First-principles data

MoSi2 (space group No. 139)
functional: RPBE + defect scattering theory
remark: not checked against measurements; only the initial slope, as a whole at.% may add far less
ρ_0 per at.% excess Si (dilute limit, Mo vacancies): 130 μΩ·cm

gas-phase dissociation GeMe3(OiPr) → GeMe3 + OiPr
functional: ωB97M-V//ωB97X-D3(BJ)
remark: not checked against measurements
bond dissociation energy (BDE) at 0 K: 4.05 eV

polar orthorhombic (Pca21) ZrO2 with Se on 6.25% of the anion sites, zero external stress, Zr32O60Se4 periodic cell, one domain, index 1 for the long axis and 3 for the polar axis, pointing along P relative to fluorite
functional: DFT-LDA
remark: not checked against measurements
elastic constant C44: 54 GPa
elastic constant C55: 80 GPa
elastic constant C66: 106 GPa

reaction Cu(acac)2* → Cu(acac)* + acac* on Al-terminated θ-CuAl2(001) precovered with 21.9 Cu per nm², 1.83 nm² cell, acac: acetylacetonate
functional: RPBE//rev-vdW-DF2
remark: the barrier may be far too high, as the path may not begin at the reactant's lowest pose; the surface itself rearranges; counts from the reactant's rearranged layer; the layer is metastable; the clean surface's value is doubtful; it binds differently on the clean surface; the top lies below the separated reactants or products
ΔE_a,app (covered − clean), with gas-phase reference states: 1.03 eV

amorphous In-Zn oxide (In:Zn = 5:1), In atom (bonded to 5 O; to 6 O without the defect; 2.75 Å from the defect) at interstitial H (charge +1; as a hydroxyl; nearest metals Zn at 2.2 Å, In at 2.5 Å, In at 2.5 Å, Zn at 2.7 Å and In at 2.8 Å)
functional: HSE06 on r2SCAN geometries
remark: such values missed their lab check, which had only other elements; a learned potential made the glass
¹¹⁵In C_Q: 268 MHz

gaseous MoFCl5, name: pentachlorofluoromolybdenum
functional: ωB97M-V//ωB97X-D3(BJ)
chlorine 3p content of the orbital vacated by vertical electron removal: 100 %
rms radius of the hole orbital for vertical ionization: 2.2 Å

WSi2 (space group No. 139), tungsten antisite on the silicon site
functional: r2SCAN + dilute-defect thermodynamics
remark: not checked against measurements
effective defect formation energy in the stoichiometric compound at low temperature: 5.17 eV

Cl-covered Si(001)-2×1, reaction Ge2H6(g) + Cl* → GeH3* + GeH3Cl(g) (exchange with a surface group; the two bonds swap partners) at a surface Si atom, 2.36 nm² cell
functional: r2SCAN+rVV10
remark: not checked against measurements
activation barrier relative to the adsorbed state: 2.41 eV
transition state energy with respect to the isolated reactants: 2.19 eV